## W(110) with a terrace F coverage of 3.5 nm⁻², etch step *WO2F + *F → WO2F2(g) (the W is an adatom, and takes F from the terrace), periodic surface cell, 1.13 nm² in area
transition-state theory on rev-vdW-DF2//r2SCAN+rVV10 results
remark: not checked against measurements; other bonds change too; the products lie above the transition state; the saddle may be that of another motion
log10 of the barrier-crossing rate constant in s⁻¹ at 25 °C: 10.9
log10 of the barrier-crossing rate constant in s⁻¹ at 250 °C: 11.7
log10 of the barrier-crossing rate constant in s⁻¹ at 600 °C: 12.1

## amorphous HfO₂ with an areal OH density of 6.7 groups/nm², reaction O-H* + AlCl3 → O-AlCl2* + HCl (first ligand exchange), slab model with a 1.19 nm² lateral cell
transition-state theory on rev-vdW-DF2//r2SCAN+rVV10 results
remark: r2SCAN+rVV10 missed its lab check on barriers; a higher saddle may lie on the way; a more strongly bound state lies off this path; one patch of a glass that a learned potential made; the products lie above the transition state
log10 of the rate constant in s⁻¹ from the adsorbed state at 100 °C: 2.0
log10 of the rate constant in s⁻¹ from the adsorbed state at 200 °C: 4.2
log10 of the rate constant in s⁻¹ from the adsorbed state at 300 °C: 5.7
log10 of the rate constant in s⁻¹ from the adsorbed state at 400 °C: 6.7

## otherwise hydrogen-terminated 4H-SiC(000-1) surface with steps one bilayer high, reaction C2H5* → H* + C2H4(g) (β-hydride elimination; the group's β H atom goes to the Si atom that bore the alkyl) at two neighbouring atoms of a step's edge (Si-C2H5 and Si-H), slab model with a 2.62 nm² lateral cell
transition-state theory on ωB97M-V//r2SCAN+rVV10 with a CCSD(T) cluster correction results
remark: not checked against measurements
log₁₀ of the first-order rate constant for barrier crossing at 1100 °C, in s⁻¹: 0.7
log₁₀ of the first-order rate constant for barrier crossing at 1350 °C, in s⁻¹: 2.7
log₁₀ of the first-order rate constant for barrier crossing at 1600 °C, in s⁻¹: 4.2

## Si(100)-(2×1):H with one H on each dimer atom, etch step (*Si)2(*SiH)SiH + H2O(g) + NH3(g) → (*Si)2(*SiH)Si(OH) + H2(g) + NH3(g) (H2O replacing H, with NH3 as the proton's relay), periodic surface cell, 1.18 nm² in area
transition-state theory on rev-vdW-DF2//r2SCAN+rVV10 results
remark: r2SCAN+rVV10 missed its lab check on barriers; the saddle may be that of another motion
log10 of the rate constant (s⁻¹) from the adsorbed state at 25 °C: 0.0
log10 of the rate constant (s⁻¹) from the adsorbed state at 250 °C: 4.5
log10 of the rate constant (s⁻¹) from the adsorbed state at 600 °C: 6.7

## bare wurtzite ZnO(10-10), reaction MoO2Cl* → MoO2* + Cl* (further dissociation; following MoO2Cl2 → MoO2Cl* + Cl*; the grafted Mo is bonded to two O of the surface), 1.34 nm² cell
transition-state theory on RPBE//r2SCAN+rVV10 results
remark: not checked against measurements
log₁₀ of the first-order rate constant for barrier crossing at 100 °C, in s⁻¹: 11.4
log₁₀ of the first-order rate constant for barrier crossing at 200 °C, in s⁻¹: 11.8
log₁₀ of the first-order rate constant for barrier crossing at 300 °C, in s⁻¹: 12.1

## Si0.5Ge0.5(100)-(2×1), with one H on each dimer atom, reaction Si-H* + GaMe3 → Si-GaMe2* + CH4 (ligand exchange on a hydrogen-ended surface), 1.22 nm² cell
transition-state theory on ωB97M-V//r2SCAN+rVV10 with a CCSD(T) cluster correction results
remark: not checked against measurements; one random arrangement of the alloy
log10 of the rate constant in s⁻¹ from the adsorbed state at 300 °C: 0.7
log10 of the rate constant in s⁻¹ from the adsorbed state at 400 °C: 2.4

## amorphous SiO2 with 4.1 OH per nm², etch step (*O)SiF3 + HF(g) + NH3(g) → *OH + NH3(g) + SiF4(g) (HF breaking the last Si-O back bond, with NH3 as the proton's relay; once the site has reacted with 2 HF), at a site where one Si atom starts bonded to F at 1.56, F at 1.57, F at 1.57, O at 1.60 Å, 1.45 nm² cell
transition-state theory on ωB97M-V//r2SCAN+rVV10 with a CCSD(T) cluster correction results
remark: r2SCAN+rVV10 missed its lab check on barriers; one patch of a glass that a learned potential made; one site of one small amorphous model; the products lie above the transition state; the surface is metastable, as it has a lower form
log10 of the kinetic constant in s⁻¹ for going from an intermediate over the transition state at 25 °C: 5.3
log10 of the kinetic constant in s⁻¹ for going from an intermediate over the transition state at 250 °C: 8.8
log10 of the kinetic constant in s⁻¹ for going from an intermediate over the transition state at 600 °C: 10.8

## H-terminated Ge(001)-(2×1) except at the reaction site, reaction PH2C(CH3)3(g) → PHC(CH3)3* + H* (dissociative adsorption) at the two atoms of one dimer (bare Ge and bare Ge), slab model with a 2.56 nm² lateral cell
transition-state theory on RPBE//r2SCAN+rVV10 results
remark: r2SCAN+rVV10 missed its lab check on barriers
log10 of the rate constant in s⁻¹ from the adsorbed state at 300 °C: 7.0
log10 of the rate constant in s⁻¹ from the adsorbed state at 400 °C: 7.9
log10 of the rate constant in s⁻¹ from the adsorbed state at 500 °C: 8.6

## otherwise H-covered Si(001)-2×1, reaction Si2H6(g) → SiH3* + SiH3* (dissociative adsorption; SiH3 goes to the P atom and SiH3 to the Si atom) at the two atoms of one dimer (bare Si and bare P), 2.36 nm² cell
transition-state theory on HSE06-D3(BJ)//r2SCAN+rVV10 results
remark: r2SCAN+rVV10 missed its lab check on barriers
log10 of the rate constant in s⁻¹ from the adsorbed state at 800 °C: 10.0
log10 of the rate constant in s⁻¹ from the adsorbed state at 1000 °C: 10.4

## Si(001)-2x1:H containing one Sn atom in the subsurface position right below the reaction site, reaction H* + H* → H2(g) (recombinative desorption) at neighbouring atoms of two dimers in one row (Si-H and Si-H), slab model with a 2.36 nm² lateral cell
transition-state theory on HSE06-D3(BJ)//r2SCAN+rVV10 results
remark: r2SCAN+rVV10 missed its lab check on barriers
log₁₀ of the first-order rate constant for barrier crossing at 400 °C, in s⁻¹: -2.2
log₁₀ of the first-order rate constant for barrier crossing at 600 °C, in s⁻¹: 1.7
log₁₀ of the first-order rate constant for barrier crossing at 800 °C, in s⁻¹: 4.2
log₁₀ of the first-order rate constant for barrier crossing at 1000 °C, in s⁻¹: 5.9

## hydroxylated (-111) surface of monoclinic ZrO₂, bearing 4.5 bridging OH groups per square nanometre, reaction O-H* + Ti(NMe2)4 → O-Ti(NMe2)3* + HNMe2 (first ligand exchange), slab model with a 1.33 nm² lateral cell
transition-state theory on ωB97M-V//r2SCAN+rVV10 results
remark: r2SCAN+rVV10 missed its lab check on barriers
log10 of the rate constant in s⁻¹ from the adsorbed state at 100 °C: 9.7
log10 of the rate constant in s⁻¹ from the adsorbed state at 200 °C: 10.3
log10 of the rate constant in s⁻¹ from the adsorbed state at 300 °C: 10.8
log10 of the rate constant in s⁻¹ from the adsorbed state at 400 °C: 11.1

## α-Al₂O₃(0001), hydroxylated, 15.3 bridging OH groups/nm², reaction O-H* + O-AlMeCl* → (O)2AlCl* + CH4 (later ligand exchange; following O-H* + AlMe2Cl → O-AlMeCl* + CH4; the grafted Al is bonded to one O and two OH of the surface), slab model with a 1.37 nm² lateral cell
transition-state theory on RPBE//r2SCAN+rVV10 results
remark: r2SCAN+rVV10 missed its lab check on barriers
log₁₀ of the first-order rate constant for barrier crossing at 100 °C, in s⁻¹: 6.0
log₁₀ of the first-order rate constant for barrier crossing at 200 °C, in s⁻¹: 7.4
log₁₀ of the first-order rate constant for barrier crossing at 300 °C, in s⁻¹: 8.3
log₁₀ of the first-order rate constant for barrier crossing at 400 °C, in s⁻¹: 9.0

## clean Si(001)-(2×1) surface, εxx = εyy = +1.5%, reaction Al (second layer) + Si (top layer) → Al (top layer) + Si (second layer) (direct exchange between the top two layers; the two bonded atoms swap places directly, with no adatom or vacancy to help), slab model with a 2.44 nm² lateral cell
transition-state theory on rev-vdW-DF2//r2SCAN+rVV10 results
remark: not checked against measurements; a bare dimer is flat rather than buckled in some state; on this stretched face a flat dimer may be lower
log₁₀ of the first-order rate constant for barrier crossing at 400 °C, in s⁻¹: 3.1
log₁₀ of the first-order rate constant for barrier crossing at 600 °C, in s⁻¹: 5.6
log₁₀ of the first-order rate constant for barrier crossing at 800 °C, in s⁻¹: 7.1
log₁₀ of the first-order rate constant for barrier crossing at 1000 °C, in s⁻¹: 8.2

## clean Si(001)-(2×1) surface, εxx = εyy = −3.0%, reaction Bi (second layer) + Si (top layer) → Bi (top layer) + Si (second layer) (direct exchange between the top two layers; the two bonded atoms swap places directly, with no adatom or vacancy to help), slab model with a 2.22 nm² lateral cell
transition-state theory on rev-vdW-DF2//r2SCAN+rVV10 results
remark: not checked against measurements
decadic logarithm of the kinetic constant in 1/s for an intermediate crossing the barrier at 400 °C: 9.7
decadic logarithm of the kinetic constant in 1/s for an intermediate crossing the barrier at 600 °C: 10.5
decadic logarithm of the kinetic constant in 1/s for an intermediate crossing the barrier at 800 °C: 10.9
decadic logarithm of the kinetic constant in 1/s for an intermediate crossing the barrier at 1000 °C: 11.3

## amorphous InGaZnO₄ with an areal OH density of 6.9 groups/nm², reaction O-SiH2(NHtBu)* + H2O → O-SiH2(OH)* + tBuNH2 (co-reactant's ligand exchange; following O-H* + SiH2(NHtBu)2 → O-SiH2(NHtBu)* + tBuNH2; the grafted Si is bonded to one O of the surface), slab model with a 1.16 nm² lateral cell
transition-state theory on ωB97M-V//r2SCAN+rVV10 results
remark: r2SCAN+rVV10 missed its lab check on barriers; one patch of a glass that a learned potential made
log10 of the rate constant in s⁻¹ from the adsorbed state at 300 °C: 7.7
log10 of the rate constant in s⁻¹ from the adsorbed state at 400 °C: 8.4

## clean (110) face of GaAs, reaction Mg (adatom) + Ga (top layer) → Mg (top layer) + Ga (adatom) (an adatom's exchange into the top layer), slab model with a 1.35 nm² lateral cell
transition-state theory on r2SCAN+rVV10 results
remark: not checked against measurements
log₁₀ of the first-order rate constant for barrier crossing at 400 °C, in s⁻¹: 4.5
log₁₀ of the first-order rate constant for barrier crossing at 550 °C, in s⁻¹: 6.1
log₁₀ of the first-order rate constant for barrier crossing at 700 °C, in s⁻¹: 7.2